Task: estimate the r²SCAN result for CsAsTeO6 [P312].
Answer: net magnetization 0.00 Bohr magnetons per atom

Q: What does r²SCAN give for Hf5Ni4Rh2As6 [Cm]?
A: The net magnetization is 0.00 Bohr magnetons per atom.

Q: What does r²SCAN give for Cs2LiIrF6 [Fm-3m]?
A: The net magnetization is 0.00 Bohr magnetons per atom.

Task: estimate the r²SCAN result for CeVO4 [I41/a].
Answer: net magnetization 0.17 Bohr magnetons per atom

Q: What does PBE give for La2CoCrO6 [P21/c]?
A: The net magnetization is 0.30 Bohr magnetons per atom.

Q: What does r²SCAN give for ThN2 [Immm]?
A: The net magnetization is 0.00 Bohr magnetons per atom.

Q: What does r²SCAN+rVV10 give for CdHfS3 [R-3]?
A: The net magnetization is 0.00 Bohr magnetons per atom.

Q: What does r²SCAN+rVV10 give for CaIn2Se4 [Fd-3m]?
A: The net magnetization is 0.00 Bohr magnetons per atom.